{"formula": "TiSi2(001) (Strukturbericht C54, clean surface)", "case": "surface Ti atom (bonded to 8 Si, and to F of the adsorbate; 0.1 Å above the adsorbate-free surface's top heavy atom; one of 2 alike) beside intact adsorbed BF3, areal coverage of 0.64 per square nanometer", "xc": "PBEsol ΔSCF on r²SCAN+rVV10 geometries", "remark": "its lab check passed, but had no case like this; the thin slab distorts; the surface is metastable, as it has a lower form; its calibration, in a metal, may not carry over", "Fermi-referenced Ti 2p3/2 XPS binding energy calibrated to a single measured peak [eV]": 454.08}
{"formula": "clean (100) surface of TiN", "case": "surface Ti atom (bonded to 5 N, and to O of the adsorbate; 0.1 Å below the adsorbate-free surface's top heavy atom; one of 4 alike) beside intact adsorbed W(CO)6, areal coverage of 0.86 per square nanometer", "xc": "r²SCAN ΔSCF on r²SCAN+rVV10 geometries", "remark": "its lab check passed, but had no case like this; its calibration, in a metal, may not carry over", "Fermi-referenced Ti 2p3/2 XPS binding energy calibrated to a single measured peak [eV]": 454.94}
{"formula": "hydroxylated anatase TiO2(001) slab with 4.7 terminally bound OH per nm² of surface", "case": "surface Ti atom (bonded to 5 O, and to N of the adsorbate; 1.5 Å below the adsorbate-free surface's top heavy atom) beside intact adsorbed SiMe3(NMe2), areal coverage of 0.78 per square nanometer", "xc": "PBEsol ΔSCF on r²SCAN+rVV10 geometries", "remark": "its lab check passed, but had no case like this; the real surface's full reconstruction is left out; its calibration, in a metal, may not carry over; at best metastable, as a reacted form is lower; less sure for a transition metal in a compound", "Ti 2p3/2 binding energy (referenced to the vacuum level of the adsorbate-free surface, calibrated to one measured line) [eV]": 462.88}
{"formula": "TiN(001)/HfO2(010)/TiN(001) heterostructure with HfO2 in the monoclinic phase", "case": "Ti atom (bonded to 5 N at 1.99 to 2.14 Å and 1 F at 2.16 Å; bonded to the added F; in the electrode's outer plane) at interstitial F (2.0 Å into the monoclinic HfO2(010) from the electrode's outer plane) in a stack", "xc": "r²SCAN ΔSCF", "remark": "atoms' shifts narrowly missed their lab check; one small model of the interface; the stack has a lower, rebuilt form; includes a wider rearrangement of the stack; atoms move off their sites", "XPS binding energy of Ti 2p3/2 with respect to the Fermi level, calibrated to a single experimental line [eV]": 455.11, "ΔBE of Ti 2p (reference: mean line inside the electrode, defect absent) [eV]": 0.02}